Compound  Case  Method  Remark  Core-level Ga 2p binding-energy shift (relative to its element's mean in the defect-free film) [eV]
low-density a-InGaZnO$_{4}$ model with ρ = 5.24 g·cm⁻³  Ga atom (with a share of the trapped electrons; neighbours O at 1.86, 1.87 and 1.92 Å; nearest metal Ga at 2.44 Å; 1.45 Å from the defect) at an O vacancy (charge 0; the missing O was bonded to 2 Ga and 1 Zn; nearest metals Ga at 1.5 Å, Ga at 1.6 Å, Zn at 1.9 Å, Zn at 3.1 Å and Ga at 3.7 Å)  HSE06 ΔSCF on r²SCAN geometries  not checked against measurements; a learned potential made the glass  -0.18